Computed values

* Na$_{2}$ZnCo$_{2}$O$_{5}$ (space group C2/m): r²SCAN magnetization M 0.0 Bohr magnetons per atom
* Cr$_{2}$NCl (space group Pna2$_{1}$): r²SCAN magnetization M 2.0 Bohr magnetons per atom
* MnNiP (space group F$\bar{4}$3m): GGA-PBE magnetization M 1.3 Bohr magnetons per atom
* ε-iron monosilicide: GGA-PBE magnetization M 0.0 Bohr magnetons per atom; vs experiment: FeSi (phase not stated): saturation moment per atom = 0.1 μB (5 K, disordered alloy, per Fe atom, magnetisation measurements)
* Ag$_{5}$AsS$_{4}$Br$_{2}$ (space group Amm2): r2SCAN+rVV10 magnetization M 0.0 Bohr magnetons per atom
* Sc$_{3}$Pd$_{4}$Ge$_{4}$ (space group Immm): r²SCAN magnetization M 0.0 Bohr magnetons per atom
* LaPt3P (space group P4/nmm): r²SCAN magnetization M 0.0 Bohr magnetons per atom
* LiBrF$_{6}$ (space group Fm$\bar{3}$m): r²SCAN magnetization M 0.0 Bohr magnetons per atom
* SrCaZn4 (space group Imm2): r²SCAN magnetization M 0.0 Bohr magnetons per atom
* BaCaCu (space group P6$_{3}$/mmc): r²SCAN magnetization M 0.0 Bohr magnetons per atom
* nickel(III) oxide (space group R$\bar{3}$c): r2SCAN+U magnetization M 1.2 Bohr magnetons per atom
* EuSO4 (space group P4/n): r2SCAN+rVV10 magnetization M 1.2 Bohr magnetons per atom
* YCuTe2 (space group P3m1): r2SCAN+rVV10 magnetization M 0.0 Bohr magnetons per atom
* calcium fluoride (space group P6$_{3}$/mmc): GGA-PBE magnetization M 0.0 Bohr magnetons per atom
* sodium manganese dioxide (space group P4/mmm): r2SCAN+U magnetization M 0.0 Bohr magnetons per atom
* LuBiCd$_{2}$O$_{6}$ (space group R$\bar{3}$): r2SCAN+rVV10 magnetization M 0.0 Bohr magnetons per atom
* α-potassium tetrabromozincate: r2SCAN+rVV10 magnetization M 0.0 Bohr magnetons per atom
* potassium beryllium phosphate (space group Pna2$_{1}$): r2SCAN0 magnetization M 0.0 Bohr magnetons per atom
* MgVICl$_{3}$ (space group P3m1): r2SCAN+U magnetization M 0.0 Bohr magnetons per atom
* CoPtBe$_{2}$ (space group I4/mmm): r²SCAN magnetization M 0.0 Bohr magnetons per atom
* KCd4P3 (space group P4/mmm): r²SCAN magnetization M 0.0 Bohr magnetons per atom
* NaCrTcO$_{4}$ (space group P1): r2SCAN+U magnetization M 0.0 Bohr magnetons per atom
* NaSbTeSe (space group Cm): HSE06+D3 magnetization M 0.0 Bohr magnetons per atom
* RbBeTiF$_{7}$ (space group P3): r2SCAN+U magnetization M 0.0 Bohr magnetons per atom